Calculated properties

Within r2SCAN, monoclinic Ba$_{2}$LaLuGa$_{2}$O$_{8}$ (P2$_{1}$) is found to have a bulk modulus B of 103 GPa.
Within r²SCAN+rVV10, monoclinic InAsTe$_{3}$ (C2/m) is found to have a bulk modulus B of 28 GPa.
tetragonal Ta$_{3}$V$_{3}$C (I4$_{1}$/amd) was studied in r2SCAN, where its bulk modulus B equals 202 GPa.
LuCu2O4 (C2/c) was studied in r²SCAN+U, where its bulk modulus B equals 181 GPa.
orthorhombic W$_{4}$FeB$_{4}$ (Immm) was studied in r2SCAN, where its bulk modulus B equals 320 GPa.
Within r2SCAN, Zr6ON4H2 (R-3m) is found to have a bulk modulus B of 223 GPa.
Within r2SCAN, rhombohedral Li$_{3}$Ti$_{4}$SbO$_{12}$ (R3) is found to have a bulk modulus B of 160 GPa.
NaSbTeO6 (P321) was studied in r²SCAN+rVV10, where its bulk modulus B equals 120 GPa.
Within r2SCAN, tetragonal Be$_{2}$GeSiN$_{4}$ (I-4) is found to have a bulk modulus B of 223 GPa.
m-Co$_{4}$Al$_{13}$ (C2/m) was studied in r2SCAN, where its bulk modulus B equals 132 GPa.
Within r2SCAN, rhombohedral Re$_{3}$Ru$_{2}$OsB$_{9}$ (R3m) is found to have a bulk modulus B of 341 GPa.
Within r2SCAN, trigonal Sc$_{3}$SiSe$_{2}$ (P-3m1) is found to have a bulk modulus B of 80 GPa.
Within r2SCAN, rhombohedral lithium vanadium disulfide (R3m) is found to have a bulk modulus B of 63 GPa.
Within r2SCAN, cubic radium telluride (Fm-3m) is found to have a bulk modulus B of 29 GPa.
triclinic ordered Hf$_{0.875}$Zr$_{0.125}$O$_{2}$ (P-1) was studied in r2SCAN, where its bulk modulus B equals 204 GPa.
zeta-diniobium pentoxide was studied in r2SCAN, where its bulk modulus B equals 122 GPa.